DFT results

[rev-vdW-DF2] the reaction CH2C(CH)CH2* + O* → CH2C(C)CH2* + OH* on Ru(0001) (remark: this method missed its lab check): barrier height from the separately adsorbed reactants = 1.47 eV
[RPBE//rev-vdW-DF2] MoOF4* + AlH3* → AlH3F* + MoOF3* on Mo(110) (remark: a reactant or product has no intact minimum; further bonds break past the saddle): barrier height from the separately adsorbed reactants = 0.61 eV